compound	system	method	remark	result
2H-MoSe2	Be substitutional on Mo	DD-RSH-CAM	-	highest thermodynamically stable charge state 0.00 e; lowest stable net charge -2 e
amorphous In-Ga-Zn oxide (In:Ga:Zn = 2:3:1)	O atom (bonded to 2 Ga and 1 Zn; 3.32 Å from the defect) at an O vacancy with one H 2.0 Å away (charge -1; as H on metal; the missing O was bonded to 1 In and 2 Ga; the metals nearest to the vacant site are In at 1.5 Å, Ga at 2.0 Å, Ga at 2.6 Å, Zn at 3.3 Å and Ga at 3.4 Å)	r2SCAN meta-GGA	such values missed their lab check; a learned potential made the glass; it may ionize in a larger cell; metals trap two of the electrons, and in HSE06 such forms are almost never as stable as charge +1	¹⁷O C_Q 5.41 MHz; EFG tensor asymmetry 0.44